DFT results

AuCdSr (space group No. 62) by r2SCAN => Sr 4d contribution to N(E_F) in states per eV per Sr atom 0.66, Au 5d contribution to N(E_F) in states per eV per Au atom 0.046, Cd 4d contribution to N(E_F) in states per eV per Cd atom 0.005
Pt2ScSi (space group No. 63) by r2SCAN => unscreened plasma energy of the conduction electrons 3.75 eV, minimum unscreened plasma energy over polarizations 2.91 eV, lowest plasmon energy ħω_pl 17.64 eV, solar absorptance of an opaque sample 51 %, luminous transmittance T_lum for a 10 nm thin film 20 %, hyperbolic spectral bandwidth Δ(ħω) 0.07 eV
BaReH9 (space group P63/mmc) by HSE06 => theoretical bandgap 5.0 eV
CsFeO8Se2 (space group No. 164) by r2SCAN+U => maximum local spin magnetic moment μ_spin within a sphere 4.05 Bohr magnetons
Ac2ReO6 (space group P21/c) by r2SCAN => average spin moment per Re atom including induced moments 1 Bohr magnetons
AsPb2Pd3 (space group No. 36) by r2SCAN => per-atom electron population of the occupied Pd(4d) states 9.2, occupied Pd 4d band center relative to the Fermi level -3.23 eV, per-atom electron population of the occupied Pb(6s) states 1.7, occupied Pb 6s band center relative to the Fermi level -8.48 eV, per-atom electron population of the occupied Pb(6p) states 2.3, occupied Pb 6p band center relative to the Fermi level -3.01 eV
Ag2BiSbSr2 (space group No. 187) by r2SCAN+rVV10 => per-atom electron population of the occupied Sb(5s) states 1.7, occupied Sb 5s band center relative to the Fermi level -9.95 eV, per-atom electron population of the occupied Sb(5p) states 4.6, occupied Sb 5p band center relative to the Fermi level -2.75 eV
NbZn2Zr3 (space group No. 65) by r2SCAN => niobium electric field gradient (V_zz) 3.97 ×10²¹ V/m², η_Q(Nb) 0.84, Nb quadrupolar coupling constant C_Q (absolute value) 30.7 MHz, maximum niobium nuclear quadrupole resonance (NQR) frequency 4.82 MHz
Au3Hf3Ir2 (space group No. 189) by r2SCAN => C11 278 GPa, C12 144 GPa, C13 125 GPa, C33 251 GPa, C44 75.2 GPa
Gd3P4Pd7 (space group No. 12) by r2SCAN => N(E_F) 0.55 per eV per atom
AgAuLa2Sn2 (space group No. 156) by r2SCAN => CIE 1976 lightness 78, CIE a* 6, CIE b* 1, chroma in the CIE L*a*b* colour space 6
Ta6Ni16Si7 (space group Fm-3m) by r2SCAN => unscreened plasma energy of the conduction electrons 1.76 eV, solar absorptance of an opaque sample 43 %, luminous transmittance T_lum for a 10 nm thin film 19 %, mean interband ε″ (800–2500 nm) 44